Crystal	Space group	Case	Method	Remark	Result
ferroelectric orthorhombic HfO2	-	C(O), O site type: 4 × Hf at mean 2.18 Å, spin polarization 0 μB at q = +6 and 1 μB at q = +5, metastable minimum used for q = +6	DFT-HSE06	it has rearranged away from the named sites; one charge is never the lowest (negative U); an unsure charge correction; a lower structure may be missing	(+5/+6) transition level above the valence band 1.94 eV; (+5/+6) transition level below the conduction band 4.15 eV
bixbyite In2O3	Ia-3	N on O's site next to a vacancy of O, net spin 0 μB at charge +3 and 1 μB at charge +2, in a metastable form at charge +2	DD-r2SCAN	one charge is never the lowest (negative U); the pair isn't bound at some charges	(+2/+3) triple donor level above the valence band 2.91 eV; (+2/+3) triple donor level below the conduction band 0.61 eV